First-principles data

HSE06 gives Sc5Co4Sn (P4/mmm) a computed band gap E_g of 0.0 eV. HSE06 predicts that AgCuIn2Te4 (I-42m) has a computed band gap E_g of 0.7 eV. r2SCAN gives FrCsTeCl6 (F-43m) a computed band gap E_g of 2.9 eV. AM05 predicts that the (11-20) surface of KScSeTe (R3m) (8.2 Å film) has a computed band gap E_g of 1.5 eV. HSE06 predicts that the (110) surface of Ti5WCo4 (P4/mmm) (4.3 Å film) has a computed band gap E_g of 0.0 eV. PBEsol gives Y4Ni3PdSi2 (Cm) a computed band gap E_g of 0.0 eV. WC predicts that Ag2CdGeTe4 (Fmm2) has a computed band gap E_g of 0.0 eV. r2SCAN+rVV10 gives the Zr3Fe2Cu (101) surface (P4/mmm) (d_slab = 8.9 Å) a computed band gap E_g of 0.0 eV. HSE06 predicts that the BaAg2BSe4 (100) surface (I-42m) (d_slab = 10.2 Å) has a computed band gap E_g of 0.0 eV. AM05 predicts that Pt3GeBi5 (P31m) has a computed band gap E_g of 0.0 eV. HSE12s predicts that the (010) surface of Mg4La2IrRh (Amm2) (6.2 Å film) has a computed band gap E_g of 0.0 eV. LDA predicts that a (001) film of La4GeSb (approximately 9 Å thick, indexed in the unit cell of the ordered structure) has a computed band gap E_g of 0.0 eV.